Computed values

Q: What does PBEsol give for the (010) surface of BaO6Cl2 in #43 (13.3-Å-thick slab)?
A: The calculated band gap E_g is 5.2 eV.

Task: estimate the HSE06 result for a neutral Ti-on-Si antisite (3-fold site) in ScCoTiSi2 in C2/m (30-atom cell, from the pure elements) (remark: doubtful: it includes the strain energy of another functional's geometry).
Answer: E_f 2.6 eV

Task: estimate the MS1 result for Te on the At site (site 1 of 4) in CdAt3 in #5 (site fraction 1/24).
Answer: net μ_spin per cell 1 μ_B and highest spin moment of any atom 0.404 μ_B

Task: estimate the PBEsol result for the (001) surface of NbRh in P21/m (9.7 Å film).
Answer: surface formation energy 2.4 J/m^2